Au4PbGe (space group I-4m2) by r2SCAN+SOC => mixing enthalpy with respect to Fd-3m Au2Pb and Fd-3m Au2Ge -0.440 meV atom⁻¹